Calculated properties

## LaHS (space group P63/mmc)
HSE06 results
theoretical band gap: 3.15 eV

## FeRbS2 (space group No. 71)
HSE06 results
theoretical band gap: 2.42 eV